First-principles data

adsorbate-free Ru(0001), surface Ru atom (bonded to 9 Ru, and to Cl of the adsorbate; level with the adsorbate-free surface's top heavy atom; one of 2 alike) beside intact adsorbed SiMe2Cl2, adsorption density 0.99 nm⁻² by r2SCAN on r2SCAN+rVV10 geometries (remark: at best metastable, as a reacted form is lower) -> atoms-in-molecules (AIM) charge on Ru in the ground state 0.02 e, Q_Bader of Ru (final state, incl. core-hole charge) -0.25 e